According to EV93, La substituting for Sr in SrCaBi6 (space group P4/mmm) (1 in 4) (remark: doubtful) has a mean density of states in a window of roughly ±0.4 eV centred on EF of 0.559 states/eV per atom. At the DFT-HSE06 level, the (001) surface of Mn4Al3 (space group I4/mmm) (10.4 Å film) shows a work function φ of 3.24 eV. At the DFT-PBEsol level, the Sn_Si defect in wurtz-stannite Cu2HgSiS4 (1-in-4 replacement) shows a substitution energy E_sub of 1.07 eV. At the DFT-PBEsol level, IrGa2 (space group P-62m, #189) (remark: without LO-TO splitting) shows a top zone-centre optical mode of 258 cm⁻¹. At the r²SCAN+rVV10 level, As substituting for Se (next to 3 Sn) in HfSnSe4 (space group P-3m1) (1 in 16) (remark: doubtful: the moment doesn't fit the electron count, so bands are partly filled on this k-mesh) shows a calculated widest gap in the density of states around EF of 0.388 eV and a calculated energy gap between occupied and unoccupied states of 0.000 eV. According to DFT-HSE06, a neutral Ta-on-Li antisite in LiTaIrAl (space group F-43m) (32-atom cell) (remark: doubtful) has a net spin magnetic moment per cell of 2 μB. According to DFT-HSE06, the Pb_In defect in TaNbIn (space group I4mm, #107) (1-in-9 replacement) has a mean density of states in a window of roughly ±0.4 eV centred on EF of 0.522 states/eV per atom. At the r²SCAN+SOC level, the Al_Zr defect (site 1 of 2) in Zr2WTi2C5 (space group R3m, #160) (1-in-8 replacement) shows a mean density of states in a window of roughly ±0.4 eV centred on EF of 0.216 states/eV per atom. According to DFT-r2SCAN, the Sn_Sb defect in Al8PAs6Sb (space group Pmm2, #25) (1-in-4 replacement) has a unit cell dimension a of 8.028 angstrom, a unit-cell parameter b of 8.104 angstrom, a unit-cell parameter c of 5.741 angstrom, a mean distance between the dopant and its 4 nearest neighbours of 2.604 angstrom and a relative change in volume per atom of 0.095 %. According to DFT-HSE06, a (100) slab of Fe3Pt (thickness ≈ 7 Å, Mn substituted for the outermost Fe) has a net spin moment of 2.87 Bohr magnetons per atom. At the BLYP level, Sn substituting for Al (site 1 of 3) in TiAl2 (space group Cmmm) (1 in 24) (remark: doubtful: it includes the strain energy of another functional's geometry) shows a substitution energy E_sub of 1.36 eV. At the r²SCAN+rVV10 level, the Ta_Hf defect in CdI2-type hafnium(IV) telluride (1-in-9 replacement) shows a mean density of states in a window of roughly ±0.4 eV centred on EF of 0.283 states/eV per atom. According to DFT-r2SCAN, a sheet of Zr3NbS8 (space group R-3m) (1 layer) (remark: doubtful: it includes the strain energy of another functional's geometry) has an E_f of -1.61 eV per atom. At the DFT-HSE06 level, the (100) surface of NbRhNi (space group Amm2) (5.8 Å film) shows a calculated bandgap of 0.00 eV. At the DFT-r2SCAN level, the Bi_Ca defect in scheelite calcium tungsten oxide (12.5% Bi doping) shows a net spin magnetic moment per cell of 1 μB and a largest local magnetic moment (spin contribution) of 0.176 μB. According to SevenNet-0 (machine-learned potential), AgNbO3 (space group P21/c) has an E_f of -1.80 eV per atom. At the DFT-PBEsol level, MnFeCo3Ni3 (space group C2/m, #12) shows a cell volume per atom of 10.6 Å3/atom. According to r²SCAN+SOC, the B_S defect in Bi3Te2S (space group P-3m1, #164) (1-in-6 replacement) (remark: doubtful: it includes the strain energy of another functional's geometry) has a substitution energy E_sub of 4.18 eV. According to DFT (LDA), the (11-20) surface of Pb2CdSTe2 (space group P-3m1) (10.8 Å film) has an ionisation energy of 4.95 eV. According to SevenNet-l3i5 (machine-learned potential), the Te_Ca× defect in CaAg2TeSe4 (space group Imma, #74) (32 atoms per supercell, pure elements as reference) has a defect formation energy of 3.48 eV. At the revTPSS level, the I_Te defect in KYTe2 (space group R-3m, #166) (1-in-14 replacement) (remark: doubtful: it includes the strain energy of another functional's geometry) shows a substitution energy E_sub of 0.51 eV. According to vdW-DF-cx, CsH5P2O8 (space group P-1, #2) has a calculated widest gap in the density of states around EF of 5.896 eV and a calculated energy gap between occupied and unoccupied states of 5.896 eV. According to DFT-HSE06, the Au_Fe× defect in Sc2FeAu (space group P4/mmm, #123) (supercell of 32 atoms) has a mean density of states in a window of roughly ±0.4 eV centred on EF of 0.387 states/eV per atom. At the PET-OMAD-S (machine-learned potential) level, AgCd2GaS4 (space group I-42m, #121) shows a lowest ω_opt(Γ) (< 0 if imaginary) of 47.04 cm⁻¹. At the r²SCAN+rVV10 level, SnSeCNF (space group Pnma, #62) shows a CBM effective mass of 0.77 m_0. According to DFT-PBEsol, the Mg_Nb defect in rhombohedral potassium niobium oxide (25% Mg doping) has a calculated widest gap in the density of states around EF of 2.428 eV and a calculated energy gap between occupied and unoccupied states of 0.093 eV. At the PET-OMat-S (machine-learned potential) level, the Mg_Ca defect in Ca2PdCuP2 (space group P-6m2, #187) (1-in-18 replacement) shows a substitution energy E_sub of 1.28 eV. At the MACE-MPA-0 (machine-learned potential) level, Y6MnSn2 (space group P-62m, #189) shows a bulk modulus of 43 GPa. At the DFT-PBEsol level, As substituting for Si (next to 4 Mo, 1 Si and 4 Ti) in Ti2Mo3Si4 (space group P21/c) (1 in 16) shows a substitution energy E_sub of 0.60 eV. At the DFT-r2SCAN level, the Cu_Au defect in Zr3Au2Al (space group Fd-3m, #227) (1-in-8 replacement) shows a unit cell dimension a of 12.31 angstrom, a mean distance between the dopant and its 12 nearest neighbours of 2.867 angstrom and a relative change in volume per atom of -1.191 %. At the DFT-HSE06 level, the H_i× defect in Ti5C3P2 (space group R-3m, #166) (40 atoms per supercell, pure elements as reference) (remark: doubtful: it includes the strain energy of another functional's geometry) shows a defect formation energy of 0.71 eV. At the vdW-DF2 level, the V_O× defect (6-fold site) in Sr2MgRhO6 (space group I4/m, #87) (supercell of 30 atoms) (remark: not the ground state) shows a mean density of states in a window of roughly ±0.4 eV centred on EF of 0.565 states/eV per atom, a DOS spin polarization near EF of -10.58 %, a net spin magnetic moment per cell of 2.7 μB and a largest local magnetic moment (spin contribution) of 1.068 μB.